## gaseous [MnCl2]2
r²SCAN-D4//PBE0-D3(BJ) results
remark: a ground state's spin is unsure
energy of the undecet relative to the singlet: 8.8 kJ/mol